Computed values

When the band of the antisymmetric C-H stretch of CH3 bonded to N (the 3rd highest in wavenumber of 3 such; one mode per cell) at the reacting site after the step Hf-O-H* + SiH(NMe2)3 → Hf-O-SiH(NMe2)2* + HNMe2 (earlier: HfCl4 binds at O-H and loses Cl as HCl, then H2O replaces the grafted group's Cl with OH, releasing HCl (three times)) on (101) surface of α-cristobalite SiO2 with 4.9 Q³ silanols/nm² (cell area 1.6 nm²) is calculated with rev-vdW-DF2 (remark: not checked against measurements; the product may have lower forms), the absolute IR intensity A per cell (E-field perpendicular to the surface) is 0.4 km/mol.